Compound	Case	Theory	Shortest Zn-Cu distance from the solute [Å]	Bader charge on the Zn solute atom [e]	Zn solute Voronoi volume [Å^3]
Zn in fcc Cu at the Σ = 11 symmetric tilt boundary, GB plane (113), rotation axis [1-10]	preferred segregation site, areal solute density 1/0.85 nm⁻²	r2SCAN	2.54	0.25	12.4